Crystal, Space group, Functional, E_form [eV atom⁻¹]
RuCu, Pmma, r²SCAN, 0.28
tetragonal AgMg2Ni, No. 123, LDA, -0.19